Computed values

[DFT-r2SCAN] LaMg9Rh2 (space group #141): interband ε2 (3 eV) = 8.6, interband ε2 (5 eV) = 3.9
[r2SCAN+rVV10] Ba2Sb (space group #139): interband ε2 (3 eV) = 8.5, interband ε2 (5 eV) = 6.6
[r2SCAN+rVV10] Bi2Cu2InO4Se2 (space group #139): interband ε2 (3 eV) = 3.3, interband ε2 (5 eV) = 7.6
[r2SCAN+rVV10] Bi3Ca7N2 (space group #65): interband ε2 (0.5 eV) = 13, interband ε2 (0.75 eV) = 3.2, interband ε2 (1 eV) = 3.2, interband ε2 (1.25 eV) = 5.2, interband ε2 (1.5 eV) = 4.8, interband ε2 (2 eV) = 3.0
[DFT-r2SCAN] Hf2InZn3 (space group #69): interband ε2 (3 eV) = 13, interband ε2 (5 eV) = 13
[DFT-r2SCAN] Al4RhSi2Sr (space group #123): interband ε2 (0.5 eV) = 32, interband ε2 (0.75 eV) = 31, interband ε2 (1 eV) = 20, interband ε2 (1.25 eV) = 21, interband ε2 (1.5 eV) = 23, interband ε2 (2 eV) = 21
[DFT-r2SCAN] AuCdCe (space group #189): interband ε2 (3 eV) = 8.5, interband ε2 (5 eV) = 7.1
[DFT-r2SCAN] AlLa4Mg3 (space group #166): interband ε2 (3 eV) = 11, interband ε2 (5 eV) = 3.5
[r2SCAN+rVV10] Ag2PtBr5 (space group Cmcm): interband ε2 (0.5 eV) = 0.06, interband ε2 (0.75 eV) = 0.29, interband ε2 (1 eV) = 0.50, interband ε2 (1.25 eV) = 0.57, interband ε2 (1.5 eV) = 0.89, interband ε2 (2 eV) = 1.8
[DFT-r2SCAN] AgSn6Sr2 (space group #38): interband ε2 (3 eV) = 12, interband ε2 (5 eV) = 6.0
[DFT-r2SCAN] MnPd2Ag (space group P4/mmm): interband ε2 (0.5 eV) = 6.4, interband ε2 (0.75 eV) = 2.6, interband ε2 (1 eV) = 7.8, interband ε2 (1.25 eV) = 13, interband ε2 (1.5 eV) = 20, interband ε2 (2 eV) = 27
[DFT-r2SCAN] Cu8Hf3 (space group #62): interband ε2 (3 eV) = 12, interband ε2 (5 eV) = 6.8